First-principles data

formula & space group & system & theory & work function [eV] \\
\hline
Y$_3$Au$_2$Zn$_3$ & Cmcm & (1 1 0)-oriented surface, 8.1 Å slab & DFT (PBEsol) & 3.49 \\
Ca$_4$SnP & P4/mmm & (1 0 1)-oriented surface, 8.2 Å slab & r²SCAN+SOC & 1.91 \\
BaY$_2$O$_2$ & I4/mmm & (1 0 0)-oriented surface, 7.9 Å slab & DFT (PBEsol) & 2.42 \\
Ru$_3$Rh & Imm2 & (1 0 0)-oriented surface, 6.7 Å slab & HSEsol & 4.63 \\
HfZrC & P3m1 & (11-20) surface, 8.2 Å film & DFT-LDA & 3.40 \\
Sc$_2$ZrPd & P4/mmm & (1 1 0)-oriented surface, 4.6 Å slab & HSE06 hybrid DFT & 3.20 \\
Ag$_7$Cu$_2$ & P-3m1 & (10-11)-oriented surface, 9.7 Å slab & HSE06 hybrid DFT & 4.12 \\
Ca$_2$Au$_3$Al$_4$Si$_2$ & Cmmm & (1 1 0)-oriented surface, 8.1 Å slab & MS0 & 4.11 \\
IrRhCo$_2$ & I-4m2 & (1 0 0)-oriented surface, 5.4 Å slab & vdW-DF-cx & 4.82 \\
ZrS & - & (100) film, ~9 Å thick, outermost S replaced by O & r2SCAN meta-GGA & 3.20 \\
Sc$_2$Hf$_2$Zr & R-3m & (10-11)-oriented surface, 8.2 Å slab & r2SCAN meta-GGA & 3.60 \\
MgRh$_3$In$_2$ & P-3m1 & (10-10)-oriented surface, 11.6 Å slab & HSE06 hybrid DFT & 4.21 \\
SrCaSi$_4$ & I-4m2 & (1 0 0)-oriented surface, 8.6 Å slab & DFT-LDA & 3.06 \\
TaW$_5$ & C2/m & (1 1 0)-oriented surface, 12.0 Å slab & r²SCAN+SOC & 4.11 \\
LaRu$_2$Si$_2$N & I4/mmm & (1 0 0)-oriented surface, 10.2 Å slab & r²SCAN+SOC & 4.25 \\
Ti$_2$Co$_2$NiSi$_4$ & P-3m1 & (11-20)-oriented surface, 5.7 Å slab & HSE06 hybrid DFT & 4.33 \\